| Compound | Symmetry | Theory | Remark | Formation energy [eV atom⁻¹] | expt. |
|---|---|---|---|---|---|
| Cu3BiS4 | P-43m | PET-OMAD-S (machine-learned potential) | - | -0.25 | - |
| AlPbP | R3m | PBEsol | - | -0.16 | - |
| MoRh2Zn | Pmmm | r2SCAN+SOC | - | -0.26 | - |
| La2CCl2 | P-3m1 | SevenNet-l3i5+D3(BJ) (machine-learned potential) | - | -1.51 | - |
| LuY3Ag2 | P4/mmm | MACE-MPA-0 (machine-learned potential) | - | -0.20 | - |
| TaNb3Mn2 | Fmm2 | HSE06 | - | 0.35 | - |
| Hg2GeTe4 | I-42m | rev-vdW-DF2 | - | -0.05 | - |
| titanite-type CaGe2O5 | C2/c | HSE06 | - | -2.15 | - |
| BaCuSn | P-6m2 | r2SCAN | - | -0.44 | - |
| RuSi2 | I4/mcm | RPA@r2SCAN | - | -0.24 | RuSi2 (phase not stated): formation enthalpy = -16 kcal/mol (298 K) |
| MoZnAl2 | I4/mmm | SevenNet-l3i5 (machine-learned potential) | - | -0.22 | - |
| In3Ga2AlAs6 | Pmm2 | PBEsol | - | -0.26 | - |
| In2Al5As6Bi | R3m | PBEsol | - | -0.26 | - |
| Zr2TiPtSi4 | Pm | rMS-RPBEl | doubtful: it includes the strain energy of another functional's geometry | -0.68 | - |
| ZrTi2B6 | R-3m | r2SCAN | - | -1.06 | - |
| WNbCSn | P-3m1 | PBEsol | - | -0.17 | - |
| GeBiTe3 | R-3 | PET-OMat-S+D3(BJ) (machine-learned potential) | - | -0.14 | - |
| TaW2MoAs4 | Amm2 | OFR2 | - | -0.17 | - |
| AlVO4 | F-43m | LDA | - | -2.82 | - |
| Rb2InLuS4 | P2/m | SCAN | doubtful: it includes the strain energy of another functional's geometry | -1.57 | - |
| PdIn2 | I4/mcm | HSE06 | - | -0.53 | - |
| BaAu2InSn | I-4m2 | r2SCAN+SOC | - | -0.64 | - |
| Cd4BiTeSBr | I-4m2 | rVV10 | - | -0.35 | - |
| AgCu2Pt | I-4m2 | OFR2 | doubtful: it includes the strain energy of another functional's geometry | 0.00 | - |